Calculated properties

Task: estimate the r2SCAN+rVV10 result for CuCsS3 [C2/c, no. 15].
Answer: enthalpy of formation -0.6 eV per atom

Q: What does r2SCAN give for MnMg5S6 [C2/m, no. 12]?
A: The hole effective mass along [101] is 1.7 m_e, the effective mass of holes in the b direction is 2.2 m_e and the hole effective mass along [10−1] is 2.8 m_e.

Q: What does r2SCAN give for ZrIr3B2 [P6/mmm]?
A: The spectral reflectance R(λ) at 450 nm is 52 %, the spectral reflectance R(λ) at 550 nm is 53 %, the spectral reflectance R(λ) at 633 nm is 54 % and the spectral reflectance R(λ) at 650 nm is 55 %.

Q: What does HSE06 give for RhSr2O4 [I4/mmm, no. 139]?
A: The size of the largest magnetic moment inside any rhodium atomic sphere is 0.53 μ_B and the size of the largest magnetic moment inside any oxygen atomic sphere is 0.17 μ_B.

Task: estimate the r2SCAN result for W3Sc2Si4 [P21/c, no. 14].
Answer: imaginary part of the dielectric constant due to interband transitions at 0.5 eV 82, imaginary part of the dielectric constant due to interband transitions at 0.75 eV 42, imaginary part of the dielectric constant due to interband transitions at 1 eV 32, imaginary part of the dielectric constant due to interband transitions at 1.25 eV 29, imaginary part of the dielectric constant due to interband transitions at 1.5 eV 26 and imaginary part of the dielectric constant due to interband transitions at 2 eV 20

Q: What does r2SCAN+rVV10 give for C16H15N3O [P21, no. 4]?
A: The mean Bader atomic volume of carbon is 10.1 Å³, the mean Bader atomic volume of hydrogen is 6.3 Å³, the mean Bader atomic volume of oxygen is 18.1 Å³ and the mean Bader atomic volume of nitrogen is 13.0 Å³.

Task: estimate the r2SCAN+rVV10 result for C34H24Cl2O6 [P-1, no. 2].
Answer: volume per atom 10 Å³/atom

Task: estimate the r2SCAN result for PdCa3Ge3 [Cmcm, no. 63].
Answer: average Bader charge of Ca 1.36 e, average Bader charge of Pd -0.81 e and average Bader charge of Ge -1.09 e

Q: What does r2SCAN + spin-orbit coupling give for NH4LiSO4 [Pna21]?
A: The spin splitting of the valence band is 0.00 meV and the CB spin splitting is 0.00 meV.

Q: What does r2SCAN give for Na2TbMoO8P [Ibca, no. 73]?
A: The EFG V_zz (Na) is -1.57 ×10²¹ V/m², the asymmetry parameter η of the Na EFG tensor is 0.51, the abs(C_Q) for Na is 3.95 MHz, the highest ν_NQR(Na) is 2.06 MHz, the EFG V_zz (Mo) is -5.24 ×10²¹ V/m² and the asymmetry parameter η of the Mo EFG tensor is 0.57.

Q: What does r2SCAN give for NiAs-type BiNi?
A: The K_0 is 102 GPa.

Q: What does r2SCAN give for Ni2VTi3 [Pmma, no. 51]?
A: The d ln M/d ln V is 2.26 and the bulk modulus −V(∂P/∂V) is 147 GPa.